Task: estimate the GGA-PBEsol result for a neutral vacancy on the Pd sublattice (V_Pd) in La2PdAs (#63) (supercell size: 32 atoms).
Answer: DOS within ~0.4 eV of E_F 0.617 states/eV per atom

Q: What does LDA give for the MgMnCu2S4(100) surface (#121) (film 10.6 angstroms in thickness)?
A: The DOS within ~0.2 eV of E_F is 0.295 states/eV per atom, the electron spin polarization in an energy window around E_F is 99.72 % and the maximum local spin moment is 3.967 μ_B.